We ran PBEsol on CuPt-ordered InGaSb2 and found that its formation energy is -0.07 eV per atom.

When LiCuTa2O6 (#148) (2 + 2 superlattice) is calculated with r²SCAN, the formation energy is -2.58 eV per atom.

When CsKPtC2 (#10) (1 + 1 superlattice) is calculated with PBEsol, the formation energy is -0.03 eV per atom.

We ran PET-OMAD-S (machine-learned potential) on In3As2Sb (#156) and found that its formation energy is -0.14 eV per atom.